## hydroxylated α-Al2O3(0001) slab carrying 15.3 bridging OH groups per square nanometer of surface, Al atom (in CH3AlClO3; bonded to C and Cl, and to 3 O of the surface) of the adsorbed product of the step O-AlMeCl* + O3 → O-AlCl(CH2-OOOH)* (earlier: AlMe2Cl monomer binds at O-H and loses Me as CH4), areal coverage of 0.73 per square nanometer
PBEsol ΔSCF on r²SCAN+rVV10 geometries results
remark: not checked against measurements; the product may have lower forms
ΔBE(Al 2p3/2) vs. Al bonded to 2 C and Cl in AlMe2Cl(g): -2.55 eV

## bare AlN(10-10), surface Al atom (bonded to 3 N, and to O of the adsorbate; level with the adsorbate-free surface's top heavy atom; one of 2 alike) beside reacted hexafluoroacetylacetone (enol) (split into C5H2F5O2 (on Al and N) and F (on Al)), coverage 1.08 per nm²
HSE06 ΔSCF on r²SCAN+rVV10 geometries results
remark: its lab check passed, but had no case like this; other products may be lower
EB(Al 2p3/2) − EB(substrate Al 2p3/2): 1.18 eV